Mn2Rh3Ge, (010) film, about 13 Å thick (on the ordered crystal's own axes), with Re for the outermost Mn by DFT-HSE06 (remark: doubtful: the result may owe much to the strain of another method's geometry) => work function 5.00 eV